According to HSE06 with spin–orbit coupling, BaSrAg₂As₂ (space group P3̄m1) has a undoped conductivity over relaxation time (300 K) of 2.4e-05 ×10¹⁸ per Ω m s, a undoped conductivity over relaxation time (600 K) of 0.015 ×10¹⁸ per Ω m s and a undoped conductivity over relaxation time (900 K) of 0.21 ×10¹⁸ per Ω m s.

At the r²SCAN with spin–orbit coupling level, Ga₄GeSb₂Te (space group I4̄2m) (remark: The undoped crystal's own electrons and holes change the coefficient by 10 μV/K or more up to 10¹⁸ per cm³ at 600 K and up to 10¹⁹ at 900 K, and the second set's often at heavier doping and lower temperature too. Those values, of which some even have their sign reversed, hang on the gap, and on giving electrons and holes the same relaxation time. r2SCAN usually makes a gap too narrow. HSE06 gives these bands a gap of 0.74 eV) shows a undoped conductivity over relaxation time (300 K) of 0.00056 ×10¹⁸ per Ω m s, a undoped conductivity over relaxation time (600 K) of 0.080 ×10¹⁸ per Ω m s and a undoped conductivity over relaxation time (900 K) of 0.57 ×10¹⁸ per Ω m s.

At the HSE06 with spin–orbit coupling level, SrYScTe₄ (space group P2/m) shows a undoped conductivity over relaxation time (600 K) of 0.0032 ×10¹⁸ per Ω m s and a undoped conductivity over relaxation time (900 K) of 0.065 ×10¹⁸ per Ω m s.

At the r²SCAN with spin–orbit coupling level, NaPd₃Si₂ (space group Imm2) (remark: The undoped crystal's own electrons and holes change the coefficient by 10 μV/K or more up to 10²¹ per cm³ at 300 K, up to 10²¹ at 600 K and up to 10²¹ at 900 K, and the second set's often at heavier doping and lower temperature too. Those values, of which some even have their sign reversed, hang on the overlap, and on giving electrons and holes the same relaxation time. HSE06 gives these bands no gap) shows a undoped conductivity over relaxation time (c, 300 K) of 200 ×10¹⁸ per Ω m s, a undoped conductivity over relaxation time (c, 600 K) of 200 ×10¹⁸ per Ω m s and a undoped conductivity over relaxation time (c, 900 K) of 200 ×10¹⁸ per Ω m s.

At the HSE06 with spin–orbit coupling level, HgZnS₂ (space group I4̄2d) shows a undoped conductivity over relaxation time (900 K) of 0.00025 ×10¹⁸ per Ω m s.

At the HSE06 with spin–orbit coupling level, Sr₄SbPO (space group I4mm) shows a undoped conductivity over relaxation time (900 K) of 0.00019 ×10¹⁸ per Ω m s.

At the r²SCAN with spin–orbit coupling level, Ag₂SnGeS₄ (space group Pmn2₁) shows a undoped conductivity over relaxation time (900 K) of 0.00042 ×10¹⁸ per Ω m s.

According to r²SCAN with spin–orbit coupling, HgGeSe (space group P3m1) (remark: The undoped crystal's own electrons and holes change the coefficient by 10 μV/K or more up to 10¹⁹ per cm³ at 300 K, up to 10²⁰ at 600 K and up to 10²⁰ at 900 K, and the second set's often at heavier doping and lower temperature too. Those values, of which some even have their sign reversed, hang on the gap, and on giving electrons and holes the same relaxation time. r2SCAN usually makes a gap too narrow. HSE06 gives these bands a gap of 0.20 eV) has a undoped conductivity over relaxation time (300 K) of 0.50 ×10¹⁸ per Ω m s, a undoped conductivity over relaxation time (600 K) of 3.2 ×10¹⁸ per Ω m s and a undoped conductivity over relaxation time (900 K) of 7.5 ×10¹⁸ per Ω m s.